{"compound": "fluorinated monoclinic HfO2(-111), with 18.3 F per nm², after adding 6.1 HF per nm²", "system": "one impact of a neutral 50 eV Ar atom, along the surface normal, aiming point 0.1 Å from the uppermost Hf atom, trajectory missing F 1.6 Å above the top by 1.11 Å and F 1.2 Å above the top by 1.72 Å, 0 K slab, depth d > 0 below the host's highest atom, d < 0 above it", "method": "r2SCAN molecular dynamics", "remark": "one trajectory, not a mean", "instantaneous separation r between the projectile and its nearest neighbour at 27.4 fs [Å]": 1.58, "instantaneous separation r between the projectile and its nearest neighbour at 37.3 fs [Å]": 2.14, "instantaneous separation r between the projectile and its nearest neighbour at 46 fs [Å]": 2.51, "instantaneous separation r between the projectile and its nearest neighbour at 54.6 fs [Å]": 2.07, "instantaneous separation r between the projectile and its nearest neighbour at 62.9 fs [Å]": 2.37}